* bare amorphous InGaZnO4, surface Ga atom (bonded to H and 3 O; 1.9 Å below the adsorbate-free surface's top heavy atom) beside reacted SiH3(NMe2) (split into C2H8NSi (on O and Zn) and H (on Ga)), coverage 0.86 per nm²: r²SCAN ΔSCF on r²SCAN+rVV10 geometries (remark: its lab check passed, but had no case like this; one small patch, and a learned potential made the glass; its calibration, in a metal, may not carry over; other products may be lower) Ga 2p3/2 binding energy (referenced to the vacuum level of the adsorbate-free surface, calibrated to one measured line) 1122.96 eV